Calculated properties

1. Co7Ga (Fm-3m), Pb substituting for Ga, 1 in 4: r2SCAN+rVV10 substitutional energy 2.71 eV
2. CuPt-ordered In2PAs (#160), Zn_In center (next to 3 As and 1 P), 1 out of 14: PBEsol substitutional energy 0.51 eV
3. BiLuO4 (#15), S_O center (3-fold site), 1 out of 16: SevenNet-0+D3(BJ) (machine-learned potential) substitutional energy 2.63 eV
4. Mg4La2PdAu (Amm2), Pt substituting for Au, 1 in 4: r2SCAN substitutional energy -0.86 eV
5. CdI2 (#164), Cl_I center (site 2 of 5), 1 out of 30: r2SCAN+rVV10 (remark: doubtful: it includes the strain energy of another functional's geometry) substitutional energy -0.54 eV
6. Ga2In2PAs3 (#6), N_As center (site 6 of 6), 1 out of 12: r2SCAN+rVV10 substitutional energy 1.48 eV
7. Sc5AgSe8 (I-4m2), Zr substituting for Sc (4-fold site), 1 in 10: r2SCAN substitutional energy 1.80 eV
8. Al5W (#182), Pb_Al center (site 1 of 3), 1 out of 40: PET-OMat-S (machine-learned potential) substitutional energy 2.61 eV
9. Al2InP3 (#9), S_P center (site 3 of 3), 1 out of 24: LDA (remark: doubtful: it includes the strain energy of another functional's geometry) substitutional energy -0.12 eV
10. Cu2MgGeTe4 (#121), Pd_Cu center, 1 out of 8: PBEsol substitutional energy 0.15 eV
11. HfSe3 (#11), Ru_Hf center, 1 out of 8: PBEsol (remark: doubtful: it includes the strain energy of another functional's geometry) substitutional energy 4.53 eV
12. Hf3S2SeTe3 (#8), Sc_Hf center (next to 2 S, 1 Se and 3 Te), 1 out of 9: HSE06+D3(BJ) (remark: doubtful: it includes the strain energy of another functional's geometry) substitutional energy -0.45 eV
13. WTa2S5Se (#8), Te_S center (site 3 of 3), 1 out of 20: HSE06+D3(BJ) substitutional energy 1.29 eV
14. CaTi2O4-type Al2MgO4, Se_Al center, 1 out of 12: MACE-MPA-0 (machine-learned potential) substitutional energy 8.47 eV
15. hexagonal WSi2, Br_Si center, 1 out of 18: PET-OMat-S (machine-learned potential) substitutional energy 4.70 eV
16. Sn2AgAs3 (#9), Ge_As center (site 1 of 3), 1 out of 18: HSE06 (remark: doubtful: it includes the strain energy of another functional's geometry) substitutional energy 0.79 eV
17. breyite (CaSiO3) (P-1), Cu substituting for Ca (site 3 of 3), 1 in 6: BLYP (remark: doubtful: it includes the strain energy of another functional's geometry) substitutional energy 7.02 eV
18. Nb3Te4 (#176), I_Te center (6-fold site), 1 out of 16: r2SCAN substitutional energy 0.56 eV
19. Mn2Cr3V3 (#47), Ni_Cr center (next to 2 Cr and 6 V), 1 out of 12: r2SCAN substitutional energy 0.13 eV
20. AlGa3P2Sb2 (#5), Se_P center, 1 out of 8: PET-OMAD-S (machine-learned potential) substitutional energy -0.18 eV
21. RbH3O2 (Cmc21), Cs substituting for Rb, 1 in 6: SOGGA (remark: doubtful: it includes the strain energy of another functional's geometry) substitutional energy 0.04 eV
22. In4HgP4S (#160), Cd_In center (site 2 of 4), 1 out of 16: r2SCAN substitutional energy 1.24 eV
23. InAgY4 (#123), Cu_Ag center, 1 out of 4: r2SCAN+SOC substitutional energy 0.28 eV
24. Ru2B3 (#194), Zr_Ru center, 1 out of 16: PBEsol substitutional energy 1.17 eV